{"formula": "CuS3Sc2Se", "sg": "R-3m, #166", "xc": "r2SCAN", "S-site Vzz [×10²¹ V/m²]": 4.13, "quadrupole asymmetry parameter for sulfur": 0.22, "S quadrupolar coupling constant CQ (absolute value) [MHz]": 6.93, "S NQR frequency ν_NQR (highest line) [MHz]": 3.49}
{"formula": "PuBe4H12", "sg": "Im-3", "xc": "r2SCAN", "cell volume per atom [Å^3/atom]": 7.4}
{"formula": "BBaMnO4", "sg": "Pnma, #62", "xc": "r²SCAN+U", "net magnetization [μ_B/atom]": 0.57}
{"formula": "B6C3Th2Y", "sg": "P6/mmm, #191", "xc": "r2SCAN", "B-site Vzz [×10²¹ V/m²]": 1.07, "quadrupole asymmetry parameter for boron": 0.91, "B quadrupolar coupling constant CQ (absolute value) [MHz]": 1.05, "B NQR frequency ν_NQR (highest line) [MHz]": 0.593, "C-site Vzz [×10²¹ V/m²]": 2.74, "quadrupole asymmetry parameter for carbon": 0.68}